Crystal & Space group & Case & Theory & Remark & Result \\
\hline
rhombohedral Au$_{5}$Sn & R32, rhombohedral & In-on-Sn substitution, 1 in 4 & r²SCAN & - & density of states within about 0.4 eV of the Fermi level 0.270 states/eV per atom \\
monoclinic IrSn$_{4}$ & C2/m, monoclinic & neutral H interstitial, 30-atom cell & r²SCAN & - & largest shift of a host atom 0.192 Å \\
TaNbMo2C4 & Cm & - & r2SCAN+SOC & - & density of states within about 0.4 eV of the Fermi level 0.512 states/eV per atom \\
monoclinic K$_{2}$MgGeS$_{4}$ & C2, monoclinic & - & SevenNet-l3i5 (machine-learned potential) & - & volume 27.2 Å³/atom \\
tetragonal Sc$_{3}$Ni$_{2}$Ga & P4/mmm, tetragonal & (110) slab, 9.0 Å film & HSE & - & calculated band gap 0.00 eV \\
Nb$_{2}$VC$_{2}$ & - & film, in (001) orientation,, about 11 Å thick (on the ordered crystal's own axes) & optB88-vdW & - & work function 3.53 eV \\
PbGeTeO6 & P312 & (11-20) surface, 5.1 Å film & r²SCAN & - & calculated smallest direct gap 3.272 eV \\
tetragonal La$_{4}$PdNi & P4/mcc, tetragonal & (101) slab, 9.5 Å film & GGA-PBEsol & - & work function 2.82 eV \\
monoclinic TaSn$_{3}$S$_{4}$Se$_{4}$ & P2/m, monoclinic & As-on-S substitution (next to 2 Sn and 1 Ta), 1 in 8 & r2SCAN+SOC & doubtful: it includes the strain energy of another functional's geometry & substitution energy 1.49 eV \\
CaPb2O2Cl2 & - & neutral O vacancy in a sheet, 35-atom cell & DFT-LDA & - & calculated gap between filled and empty levels 1.349 eV \\
monoclinic ordered VW$_{0.5}$Mo$_{0.5}$Si$_{4}$ & P2/m, monoclinic & Hf-on-vanadium substitution (site 2 of 2), 1 in 4 & BLYP & - & density of states within about 0.4 eV of the Fermi level 0.306 states/eV per atom \\
rhombohedral YHI$_{2}$ & R3m, rhombohedral & - & rVV10 & - & elastic constant C33 38.35 GPa; elastic constant C44 7.79 GPa; Poisson's ratio (Hill average) 0.261 \\